DFT results

hexagonal Sn (P63/mmc), -0.8% biaxial strain in the (11-20) plane
functional: vdW-DF-cx
electronic DOS in a window of about ±0.2 eV centered on the Fermi energy: 0.038 states/eV per atom
strain energy Es: 1.092 meV per atom
average in-plane normal stress (+ tensile, − compressive): -0.639 GPa